Simulation summary

HSE06 run on AuCu2GaS4 [P1] (remark: doubtful: it includes the strain energy of another functional's geometry) finished: E_form = -0.3 eV/atom
PBEsol+SOC run on Fe5Pt4Ni [P4/mmm] finished: magnetic moment = 1.6 μB per atom
SCAN run on ZrMo3 [Fm-3m] finished: average DOS within approximately ±0.2 eV of the Fermi level = 0.785 states/eV per atom, average Fermi velocity = 6.270 10⁵ m/s
PBEsol run on RbSc5Te8 [C2/m], uniaxial strain ε = -1% along [100] (remark: doubtful: the gap is so narrow that the bands may be crossed or inverted) finished: calculated direct gap E_g,dir = 0.351 eV
PBEsol run on 2H delafossite CuGaO2, uniaxial [0001] strain of +2%, laterally clamped finished: strain energy = 6.257 meV atom⁻¹, tension-positive uniaxial stress = 9.379 GPa
PBEsol run on Cu2BiSbS2H4 [Amm2] finished: E_form = 0.2 eV/atom
HSE06 run on Cd2STe [R3m], R3m order with 25% unlike pairs finished: a = 4.398 angstrom, c = 43.26 angstrom, crystal density = 5.288 g/cm3, mean NN distance = 2.647 angstrom
r2SCAN run on Y5O [R-3m] finished: crystal density = 4.768 g/cm3, mean NN distance = 2.995 angstrom, a = 3.557 angstrom, c = 43.91 angstrom, average distance from the O site to its 6 nearest neighbors = 2.433 angstrom
optB88-vdW run on TaPtS2Se2 [Cm] (remark: doubtful: it includes the strain energy of another functional's geometry) finished: E_form = -0.7 eV/atom
r2SCAN run on ZrPd5Zn [P4/mmm] finished: volume = 16 Å3/atom
HSE06 run on CsZn2I5 [C2] (remark: doubtful) finished: hole effective mass (harmonic mean over directions) = 1.212 m_0
r2SCAN run on WNi8 [I4/mmm] finished: average DOS within approximately ±0.2 eV of the Fermi level = 1.177 states/eV per atom, G_Hill = 98.19 GPa, Hill Young's modulus E_H = 259.8 GPa, c11 = 409.3 GPa, c12 = 115.1 GPa, c13 = 208.0 GPa